Computed values

According to DFT (PBEsol), LaScPtNiZn$_4$ in Amm2, No. 38 has a density of states within about 0.2 eV of the Fermi level of 0.491 states/eV per atom.

At the PET-OMat-S (machine-learned potential) level, SnNiIn$_2$ in P3m1, No. 156 shows a bulk modulus of 42 GPa.

According to BEEF-vdW, Ta$_2$VSnSe$_8$ in P3m1, No. 156 (-1% uniaxial strain along [11-20]) has a calculated band gap of 0.00 eV.

At the HSE06 hybrid DFT level, BaMg$_2$LaFe in P4/mmm, No. 123 (+2% biaxial strain in the (001) plane) shows a density of states within about 0.2 eV of the Fermi level of 0.487 states/eV per atom.

At the mBEEF level, ordered Zn$_2$PdGa$_{0.5}$Al$_{0.5}$ in P$\bar{6}$m2, No. 187 (remark: doubtful: it includes the strain energy of another functional's geometry) shows a formation energy of -0.44 eV per atom.

According to r2SCAN meta-GGA, Pd2Au8InSn in P-1 has a lattice constant a of 5.250 Å, a lattice constant b of 6.315 Å, a lattice constant c of 7.063 Å, a density of 15.76 g/cm³, a mean distance to the nearest neighbour of 2.815 Å and a shortest distance from Sn to its first shell of neighbours of 2.807 Å.

At the r2SCAN meta-GGA level, ordered ZrSn$_{0.5}$Si$_{0.5}$O$_4$ in Imm2, No. 44 (on the lattice of Ge2SnSiO8) shows a hole mass (harmonic mean over directions) of 1.543 m_e.

At the DFT (PBEsol) level, Nb$_3$GeO$_6$ in P6$_3$22, No. 182 (-0.8% biaxial strain in the (0001) plane) shows a volume of 12.8 Å³ per atom.

According to r2SCAN meta-GGA, BeCu2PbS4 in I-42m has a formation energy of -0.53 eV per atom.

At the HSE06 hybrid DFT level, Pb$_2$ZrSnO$_6$ in Pmm2, No. 25 shows a calculated smallest direct gap of 3.923 eV and a hole mass (harmonic mean over directions) of 0.880 m_e.

According to r2SCAN meta-GGA, Ir$_4$Pt$_6$Ni$_2$CuAu$_3$ in P1, No. 1 has a longest distance from Pt to its first shell of neighbours of 2.967 Å.

At the r2SCAN meta-GGA level, Y$_3$TiO in Pm$\bar{3}$m, No. 221 (on the lattice of Y3ZrO) shows a calculated band gap of 0.00 eV.

According to rVV10, FeNb$_2$S$_6$ in Cc, No. 9 has a net magnetic moment of 0.07 μB per atom.

At the r2SCAN meta-GGA level, Sr2CrTaO6 in P4/mbm (remark: not the ground state) shows a volume of 12.3 Å³ per atom.

According to PET-MAD-S 1.6 (machine-learned potential), Be2Ge2P3Bi in C2 has a bulk modulus of 73 GPa.

According to r2SCAN meta-GGA, Sn3SiO8 in I-42m (on the lattice of Zr3SiO8) (remark: doubtful) has a hole mass (harmonic mean over directions) of 2.471 m_e.